[r²SCAN] Mo3Al in Pm-3n, self-supporting film (orientation (100), thickness 0.68 nm), 5 atomic layers, both faces Al/Mo-terminated, 300 K, current along the more conductive in-plane <100> axis (remark: not checked against measurements; magnetic here, unlike the bulk, perhaps spuriously; functionals differ widely on its moments): ballistic conductance per width (Fermi level shifted by -0.2 eV) = 8.29 G₀/nm, ballistic conductance per width (Fermi level shifted by -0.1 eV) = 7.00 G₀/nm, ballistic conductance per width (Fermi level shifted by +0.1 eV) = 6.19 G₀/nm, ballistic conductance per width (Fermi level shifted by +0.2 eV) = 7.02 G₀/nm